{"compound": "vacant O site near the boundary between non-crystalline SiO2 and non-crystalline InGaZnO4", "system": "3.1 Å into the amorphous InGaZnO4 from interface 2", "method": "DFT (r2SCAN)", "remark": "one site in one model; a metastable level in HSE06; the glass itself may hold the carrier; a lower structure may be missing; the same calculation in HSE06 missed its lab check", "(+2/+1) charge transition level above the VBM of amorphous InGaZnO4 [eV]": 1.49}